According to r2SCAN ΔSCF on r2SCAN+rVV10 geometries, a surface Ga atom (bonded to 4 O; level with the adsorbate-free surface's top heavy atom; one of 2 alike) beside intact adsorbed acetic acid on bare (010) β-Ga2O3 (θ = 0.73 nm⁻²) (remark: its lab check passed, but had no case like this; the surface is metastable, as it has a lower form; its calibration, in a metal, may not carry over; at best metastable, as a reacted form is lower; a bond of the surface opens) has a Ga 2p3/2 binding energy (referenced to the vacuum level of the adsorbate-free surface, calibrated to one measured line) of 1123.13 eV.
At the HSE06 ΔSCF on r2SCAN+rVV10 geometries level, a surface Ga atom (bonded to 3 As, and to O of the adsorbate; 0.6 Å below the adsorbate-free surface's top heavy atom) beside intact adsorbed acetylacetone (enol) on pristine In0.5Ga0.5As(110) (θ = 0.69 nm⁻²) (remark: its lab check passed, but had no case like this; the alloy is an ordered stand-in; its calibration, in a metal, may not carry over) shows a Ga 2p3/2 binding energy (referenced to the vacuum level of the adsorbate-free surface, calibrated to one measured line) of 1122.00 eV.
At the HSE06 ΔSCF on r2SCAN+rVV10 geometries level, a surface Ga atom (bonded to 3 N, and to O of the adsorbate; 0.1 Å below the adsorbate-free surface's top heavy atom) beside reacted AlMe2(OiPr) (split into C4H10AlO (on Ga and N) and CH3 (on Ga)) on pristine GaN(10-10) (θ = 1.01 nm⁻²) (remark: its lab check passed, but had no case like this; its calibration, in a metal, may not carry over; other products may be lower) shows a Ga 2p3/2 binding energy (referenced to the vacuum level of the adsorbate-free surface, calibrated to one measured line) of 1121.86 eV.